First-principles data

According to r2SCAN ΔSCF, an O atom (neighbours Ga at 1.95 Å (which has 5 O), Zn at 2.06 Å (4 O), In at 2.12 Å (5 O), In at 2.29 Å (5 O); 1.58 Å from the defect) at an O vacancy (charge +2; the missing O was bonded to 1 In, 1 Ga and 2 Zn; nearest metals Ga at 2.0 Å, Zn at 2.1 Å, Zn at 2.2 Å, In at 2.4 Å and Ga at 3.5 Å) in non-crystalline InGaZnO4 (remark: not checked against measurements; a learned potential made the glass; without the cell's charged background, about 0.2 eV higher per unit of positive charge) has an O 1s core-level shift (CLS) from the mean O binding energy in the pristine film of 0.55 eV.

According to r2SCAN+rVV10, HfCl4 adsorbed on a full inhibitor layer of dichlorodimethylsilane (bound by SiMe2Cl2 + H* → SiC2H6Cl* + HCl; 2.8 per nm²), less one molecule per cell, on amorphous SiO2 with 4.1 OH per nm² (1.45 nm² cell) (remark: not checked against measurements; one patch of a glass that a learned potential made; the slab has a lower form) has a molecular adsorption energy (negative if bound) of -0.91 eV.